Calculated properties

amorphous SiO2 with 4.1 OH per nm², band of the O-H stretch of hydrogen-bonded OH bonded to Si (one mode per cell) at the reacting site after the step O-H* + O-SiMe2(NMe2)* → (O)2SiMe2* + HNMe2 (earlier: SiMe2(NMe2)2 binds at O-H and loses NMe2 as HNMe2), 1.5 nm² cell by r2SCAN+rVV10 (remark: one small patch, and a learned potential made the glass; the product may have lower forms) -> bond length averaged over the stretching bonds 0.973 Å, Cartesian interatomic force constant along the bond 43.7 eV/Å², hydrogen-to-oxygen distance in the hydrogen bond 1.79 Å